Simulation summary

With PET-OMat-S (machine-learned potential), we obtain for layered perovskite Sr2RuO4 [I4/mmm] (+1.5% shear strain between [100] and [001]) an energy relative to the unstrained cell of 0.568 meV/atom and a shear stress of 0.893 GPa.
Calculations on Sr2TiZrO6 [P4/mmm] (at 2 GPa) with GGA-PBEsol yield a lattice constant a of 5.633 Å, a lattice constant c of 4.018 Å, a density of 5.344 g/cm³, a mean distance to the nearest neighbour of 2.130 Å, a shortest distance from Sr to its first shell of neighbours of 2.816 Å and a longest distance from Sr to its first shell of neighbours of 2.830 Å.